First-principles data

With GGA-PBE, we obtain for 4H-BaRuO3 (P63/mmc) (remark: doubtful) an electronic density of states near the Fermi level (within about 0.4 eV) of 0.595 states/eV per atom.
Calculations on Hf5Zr5Pt6 (Amm2) (+1.5% biaxial strain in the (001) plane, other dimensions held) with r²SCAN yield an electronic density of states near the Fermi level (within about 0.4 eV) of 0.851 states/eV per atom, a ΔE vs. the undeformed cell of 9.815 meV/atom and an average in-plane stress (σxx + σyy)/2 (tensile > 0) of 5.211 GPa.
Calculations on MoO₄W (P2₁/c, monoclinic) with GGA-PBE yield an electronic density of states near the Fermi level (within about 0.4 eV) of 0.303 states/eV per atom.
Calculations on Al₅Cu (Pmmn, orthorhombic) with r²SCAN yield an electronic density of states near the Fermi level (within about 0.4 eV) of 0.368 states/eV per atom.